Computed values

HISS+SOC gives Na2AgI3 (space group Immm) a computed band gap of 3.70 eV.

HSE06 gives barium tantalum oxide (Ba3Ta2O8) (space group R-3m) a computed band gap of 6.06 eV.

Tersoff (force field) gives 2H-CSi (+0.8% (11-20) biaxial strain) an energy relative to the unstrained cell of 2.188 meV/atom and a mean in-plane stress, positive in tension of 4.422 GPa.

PBEsol gives ClF6I2Rb3 (space group C2/m) a mean electronic relative permittivity of 2.291 and a long-wavelength refractive index (mean over directions) of 1.513.

vdW-DF3-opt2 gives gallium silicide (GaSi5) (space group P-3m1) a volume of 15.5 Å³/atom.

HSE06 predicts that ordered Sn0.875Si0.125 (space group R3m) (+1.5% (11-20) biaxial strain) has an energy relative to the unstrained cell of 4.517 meV/atom and a mean in-plane stress, positive in tension of 1.445 GPa.

PBEsol predicts that HNTi (space group F-43m) has a volume of 8.3 Å³/atom.

HSE06 gives Ag2WSe4 (space group I-42m) (remark: doubtful: it includes the strain energy of another functional's geometry) a formation energy of -0.26 eV/atom.

PET-OMat-S (machine-learned potential) gives BrCdCl2K (space group P4/mmm) a volume of 30.8 Å³/atom.

PET-OMAD-S (machine-learned potential) predicts that Cd2SnSiAs4 (space group I-4) has a lowest optical phonon at the zone centre (negative if imaginary) of 40.83 cm⁻¹, a mean lattice thermal conductivity at 300 K of 5.339 W/(m K), a lattice thermal conductivity across the c axis at 300 K of 5.586 W/(m K), a lattice thermal conductivity along the c axis at 300 K of 4.846 W/(m K) and a mean lattice thermal conductivity at 300 K with a single isotope of each element of 5.408 W/(m K).

HSE06 gives ordered Al0.5Ga0.5As0.5Sb0.5 (space group Cc) a density of 4.707 g/cm³, a mean distance to the nearest neighbour of 2.519 Å, a lattice constant a of 8.375 Å, a lattice constant b of 8.375 Å, a lattice constant c of 7.233 Å and a β of the conventional cell of 125.3 °.

r²SCAN+D3(BJ) predicts that ordered Zr0.75Ti0.25Te2 (space group R-3m) has a lattice constant a of 7.867 Å, a lattice constant c of 20.83 Å, a density of 5.991 g/cm³ and a mean distance to the nearest neighbour of 2.842 Å.

HSE06 predicts that TiZrBi intermetallic (space group I4/mmm) has a volume of 22.0 Å³/atom.

v2-sregTM predicts that Bi5Ga2SbSn2Zn2 (space group C2) has a density of states within about 0.4 eV of the Fermi level of 0.160 states/eV per atom.

r2SCAN predicts that γ-CMo (+2% (0001) biaxial strain) has a lattice constant a of 2.969 Å, a lattice constant c of 2.797 Å, a density of 8.393 g/cm³, a mean distance to the nearest neighbour of 2.213 Å, a shortest distance from C to its first shell of neighbours of 2.213 Å and a longest distance from C to its first shell of neighbours of 2.213 Å. As measured, unstrained CMo (γ, WC type, P-6m2) has a = 2.9, c = 2.82 Å (phase in sintered diamond-Mo composite, X-ray diffraction). As measured, unstrained CMo (γ, hexagonal, P-6m2) has a density of 8.65 g/cm³.

PBEsol predicts that titanium carbide (Ti2C) (space group P-3m1) has a resistivity times mean free path, ρλ (along c) of 26.18 10⁻¹⁶ Ω m².